DFT results

Formula  Symmetry  Theory  Result
Ti2AlC MAX phase  -  r2SCAN meta-GGA  single-axis rms displacement u_rms (Ti, 298 K) 0.055 Å; single-axis rms displacement u_rms (Al, 298 K) 0.086 Å; single-axis rms displacement u_rms (C, 298 K) 0.061 Å
Sc3BO6  Cmc21  r2SCAN meta-GGA  single-axis rms displacement u_rms (Sc, 298 K) 0.065 Å; single-axis rms displacement u_rms (B, 298 K) 0.065 Å; single-axis rms displacement u_rms (O, 298 K) 0.070 Å
B2 NiAl  -  r2SCAN meta-GGA  single-axis rms displacement u_rms (Ni, 298 K) 0.079 Å; single-axis rms displacement u_rms (Al, 298 K) 0.072 Å
2H-MoSe2  -  r²SCAN+rVV10  single-axis rms displacement u_rms (Mo, 298 K) 0.072 Å; single-axis rms displacement u_rms (Se, 298 K) 0.080 Å
LaSnSbO6  P312  r2SCAN meta-GGA  single-axis rms displacement u_rms (La, 298 K) 0.078 Å; single-axis rms displacement u_rms (Sn, 298 K) 0.066 Å; single-axis rms displacement u_rms (Sb, 298 K) 0.063 Å; single-axis rms displacement u_rms (O, 298 K) 0.086 Å
Ca3Ir4Ge4  I-43m  r2SCAN meta-GGA  single-axis rms displacement u_rms (Ca, 298 K) 0.148 Å; single-axis rms displacement u_rms (Ir, 298 K) 0.072 Å; single-axis rms displacement u_rms (Ge, 298 K) 0.084 Å
IrSbS4  C2/m  r²SCAN+rVV10  single-axis rms displacement u_rms (Ir, 298 K) 0.068 Å; single-axis rms displacement u_rms (Sb, 298 K) 0.081 Å; single-axis rms displacement u_rms (S, 298 K) 0.082 Å
Nb3B4  Immm  r2SCAN meta-GGA  single-axis rms displacement u_rms (Nb, 298 K) 0.045 Å; single-axis rms displacement u_rms (B, 298 K) 0.060 Å